{"compound": "bare Ru(0001)", "system": "reaction [C6H17N2Si]* + RuCp2 → C5H5* + [C6H17N2Si]Ru(C5H5)* (RuCp2 = bis(cyclopentadienyl)ruthenium) at a full inhibitor layer of bis(dimethylamino)dimethylsilane (bound by SiMe2(NMe2)2 → SiC6H17N2* + ½ H2; 1.9 per nm²), 1.57 nm² cell", "method": "optB88-vdW//r2SCAN+rVV10", "remark": "not checked against measurements", "ΔE_r for forming the adsorbed products from the non-interacting reactants [eV]": 0.57}